Calculated properties

| Formula | Symmetry | System | Functional | Remark | Result |
|---|---|---|---|---|---|
| Cd2Hg2SiGeSe8 | C2 | - | DFT-HSE06 | - | ρ 5.961 g/cm³; average nearest-neighbor distance ⟨d_NN⟩ 2.430 angstrom; lattice parameter a 8.101 angstrom; b lattice parameter 11.54 angstrom; lattice parameter c 8.100 angstrom; ∠(a, c) of the conventional cell 90.01 degrees |
| ZrTiN | Pmmn | - | HISS | - | K_0 176 GPa |
| cubic Ca4Ir | Pm-3m, No. 221 | neutral Ca vacancy (2-fold site), Ca-rich limit, 40-atom supercell | mBEEF | doubtful: it includes the strain energy of another functional's geometry | E_f -0.23 eV |
| K2PbSn2Se4 | C2/m | - | DFT-r2SCAN | - | lattice parameter a 17.73 angstrom; b lattice parameter 4.195 angstrom; lattice parameter c 8.626 angstrom |
| hexagonal Zr3Ti3Ge2P | P-62m, No. 189 | neutral Ti vacancy, relative to the pure elements, supercell of 27 atoms | MACE-MPA-0 (machine-learned potential) | - | E_f 2.27 eV |
| orthorhombic BaYAgSe3 | Cmcm, No. 63 | (110)-oriented surface, 8.1 Å thin film | DFT-PBEsol | - | surface energy σ 0.62 J m-2 |
| SnPtS2Se2 | C2 | Ga substituting for Sn, 12.5% Ga | N12 | - | calculated E_gap (HOMO-LUMO) 0.000 eV |
| rhombohedral InGa3P3As | R3m, No. 160 | - | MS0 | - | calculated min. direct gap 0.718 eV |
| TiTaAl4 | I-4m2 | neutral N interstitial, 24-atom cell | r2SCAN+D3(BJ) | - | electronic density of states near the Fermi level (within about 0.4 eV) 0.469 states/eV per atom |
| In5GeSeS3 | Cm | - | BEEF-vdW | - | electronic density of states near the Fermi level (within about 0.4 eV) 0.258 states/eV per atom |
| rhombohedral CsRb2Au3Sb2 | R-3m, No. 166 | - | DFT-HSE06 | - | calculated energy gap 1.69 eV |
| Rh2AgSn2 | P4/mbm | (101) surface, 11.4 Å film | r2SCAN+D3(BJ)-ATM | - | WF 4.40 eV |
| monoclinic PtSeTe | C2/m, No. 12 | In dopant on a Pt site (next to 6 Se), doped with 8.33% indium | r2SCAN+D3(BJ) | - | lattice parameter a 12.64 angstrom; b lattice parameter 3.899 angstrom; lattice parameter c 12.46 angstrom; average nearest-neighbor distance at the 6-coordinate dopant site 2.722 angstrom; volumetric strain based on volume per atom 1.790 % |
| tetragonal YNbSi | I4/mmm, No. 139 | (100)-oriented surface, 5.9 Å thin film | vdW-DF2 | - | calculated energy gap 0.00 eV |
| tetragonal TiCoGe2 | P4/nmm, No. 129 | neutral Ti vacancy, relative to the pure elements, supercell of 32 atoms | DFT-HSE06 | doubtful: it includes the strain energy of another functional's geometry | E_f 2.96 eV |
| cubic MgIrRhAl | F-43m, No. 216 | (110)-oriented surface, 4.3 Å thin film | DFT (LDA) | - | WF 4.70 eV |
| hexagonal MgLaPd | P-62m, No. 189 | (10-10)-oriented surface, 19.8 Å thin film | r2SCAN+SOC | - | WF 2.73 eV |
| orthorhombic TiCoAs | Pnma, No. 62 | (010)-oriented surface, 7.3 Å thin film | DFT (LDA) | doubtful: it includes the strain energy of another functional's geometry | surface energy σ 2.56 J m-2 |
| Y3Al2N5 | Immm | - | LAK | - | calculated energy gap 1.26 eV |
| tetragonal MnFe4PdNi4 | P4mm, No. 99 | - | OFR2 | - | electronic density of states near the Fermi level (within about 0.4 eV) 0.726 states/eV per atom; degree of spin polarisation around E_F -41.18 %; largest local magnetic moment (spin contribution) 3.491 μB |
| melilite Sr2CoGe2O7 | - | neutral O vacancy (next to 1 Co and 1 Ge), 48 atoms per supercell | DFT-r2SCAN | - | total magnetic moment per cell 12 μB; largest local magnetic moment (spin contribution) 2.543 μB |
| cubic Mg2ScZn | F-43m, No. 216 | neutral Zn vacancy, 32 atoms per supercell | DFT-r2SCAN | - | average outward relaxation of the first-neighbor shell around the defect -0.026 angstrom; maximum displacement of a host atom from its unrelaxed position 0.032 angstrom |
| ScPS4 | - | neutral S vacancy (site 4 of 4) in a sheet, 36 atoms per supercell | r2SCAN+D3(BJ)-ATM | doubtful | electron affinity χ 4.53 eV |
| Zr2AuAl2 | P4/mbm | Pt substituting for Au, 1 in 8 | DFT-r2SCAN | - | lattice parameter a 6.580 angstrom; lattice parameter c 4.323 angstrom; average nearest-neighbor distance at the 4-coordinate dopant site 2.503 angstrom; volumetric strain based on volume per atom -0.364 % |